Computed values

Q: What does BLYP give for Cd_Li in Hf2BiLiO6 in No. 146 (1/4 substitution) (remark: doubtful)?
A: The total magnetization of the cell is 0.204 μB and the maximum atom-resolved spin moment is 0.033 μB.

Q: What does PBEsol give for neutral V_Ti in TiLi5P3 in No. 2 (36-atom supercell)?
A: The total magnetization of the cell is 1.999 μB and the maximum atom-resolved spin moment is 0.263 μB.

Q: What does r2SCAN+rVV10 give for neutral V_Se (site 2 of 2) in Mo2S2SeTe in No. 156 (36-atom supercell) (remark: doubtful)?
A: The total magnetization of the cell is 0.116 μB and the maximum atom-resolved spin moment is 0.034 μB.

Q: What does PBE give for N_O (site 1 of 2) in ZrLi4O4 in No. 63 (12.5% N doping)?
A: The total magnetization of the cell is 1 μB and the maximum atom-resolved spin moment is 0.273 μB.